Within RPBE, Ag at the Σ27 (115)[1-10] symmetric tilt grain boundary in fcc Cu (1.0 at/nm² of solute) (remark: the same calculation in r2SCAN missed its lab check; may depend on the cell's size) is found to have a minimum segregation energy over all sites, relative to the most stable bulk Cu site (negative if bound) of -0.41 eV.